DFT results

Formula; Symmetry; Case; Functional; Work function [eV]
(0001)-oriented TiFe6Ge6 surface; P6/mmm, hexagonal; top layer Ge, then 3 Fe; DFT (r2SCAN); 5.1